According to DFT (LDA), a neutral Sr-on-La antisite defect (next to 1 La, 12 Rh and 3 Sr) in La3Rh8Sr in R3m, No. 160 (36-atom cell) has an electronic DOS in a window of about ±0.4 eV centered on the Fermi energy of 0.883 states/eV per atom.

According to DFT (LDA), La2PTe in R3m, No. 160 has an electronic DOS in a window of about ±0.4 eV centered on the Fermi energy of 0.517 states/eV per atom.

According to r²SCAN-L, Ag4Au4Ga2Sb in C2/m, No. 12 (remark: doubtful: the k-mesh, or the interpolation on it, may be too coarse) has an electronic DOS in a window of about ±0.4 eV centered on the Fermi energy of 0.310 states/eV per atom.

According to r²SCAN+rVV10, Ga incorporated on the Fe sublattice in Al3Fe2Si in Fd-3m, No. 227 (1 in 8) (remark: doubtful: the average over energy may be far from the value at the Fermi level itself, and can even change the other way) has an electronic DOS in a window of about ±0.4 eV centered on the Fermi energy of 0.494 states/eV per atom.

According to DFT-PBEsol, Mn incorporated on the Pt sublattice (site 1 of 2) in AuBa6PdPt2 in R3, No. 146 (1 in 6) has an electronic DOS in a window of about ±0.4 eV centered on the Fermi energy of 0.702 states/eV per atom, a spin polarisation near the Fermi level of -12.13 %, a net magnetic moment of the simulation cell (spin only) of 3.818 Bohr magnetons and a highest spin magnetic moment among all atomic sites of 3.974 Bohr magnetons.

At the WC level, Br incorporated on the S sublattice (6-fold site) in Nb3S4 in P63/m, No. 176 (6.25% Br) shows an electronic DOS in a window of about ±0.4 eV centered on the Fermi energy of 0.429 states/eV per atom.

At the DFT-r2SCAN level, Sn incorporated on the Ga sublattice (site 2 of 4) in Ga8Sr3 in C2/m, No. 12 (1 in 24) shows an electronic DOS in a window of about ±0.4 eV centered on the Fermi energy of 0.323 states/eV per atom.

According to DFT-PBEsol, nickel gallate in I41/amd, No. 141 has an electronic DOS in a window of about ±0.4 eV centered on the Fermi energy of 0.438 states/eV per atom, a spin polarisation near the Fermi level of -99.95 % and a highest spin magnetic moment among all atomic sites of 1.491 Bohr magnetons.